Simulation summary

RbCdBiF$_6$ (P312, trigonal) by PET-MAD-S 1.6 (machine-learned potential) → lowest ω$_{opt}$(Γ) (< 0 if imaginary) -39.52 cm-1
Cr$_4$N (Cmmm, orthorhombic), P = 2.5 GPa by LDA → theoretical energy gap 0.00 eV
W$_2$MnRu (Fm-3m, cubic) by PBEsol → net magnetization 0.36 μB per atom
Hg$_4$Cd$_3$Se$_2$Te$_5$ (R3m, rhombohedral) by r2SCAN → ρ 6.834 g/cm^3, mean nearest-neighbour (NN) spacing 2.766 Å, unit cell dimension a 4.568 Å, unit-cell parameter c 78.09 Å, mean bond length between the Cd site and its 4 nearest neighbours 2.787 Å